Simulation summary

formula; case; theory; remark; result
amorphous In-Ga-Zn oxide (In:Ga:Zn = 10:1:1); "O atom (bonded to 3 In and 1 Zn; 2.63 Å from the defect) at an O vacancy holding one H (charge -1; as H on metal; the missing O was bonded to 4 In; nearest metals In at 1.7 Å, In at 1.9 Å, In at 2.6 Å, In at 2.6 Å and In at 4.0 Å)"; HSE06 on r2SCAN geometries; "such values missed their lab check; a learned potential made the glass; it may ionize in a larger cell; metals trap two of the electrons, and in HSE06 such forms are almost never as stable as charge +1"; quadrupole coupling C_Q of ¹⁷O -3.98 MHz
hydroxylated m-HfO2(-111) (terminal OH: 2.3 nm⁻², bridging OH: 2.3 nm⁻²) with 3.1 nm⁻² F replacing OH; recoil ejection of HfF from the surface, collective outward surface-normal recoil of 20.18 eV on HfF with its co-shared ligands, 6 Hf-O and 1 F-Hf substrate bonds, Hf 2.01 Å below the highest atom, 1.31 nm² cell, 0 K, one trajectory; r2SCAN molecular dynamics; may be off, as the trajectory didn't conserve energy well; "gain in potential energy (at 11.8 fs) 2.14 eV; gain in potential energy (at 25.3 fs) 4.97 eV; gain in potential energy (at 38.8 fs) 6.54 eV; gain in potential energy (at 56.8 fs) 8.79 eV; gain in potential energy (at 75.95 fs) 11.05 eV; gain in potential energy (at 101.45 fs) 11.80 eV"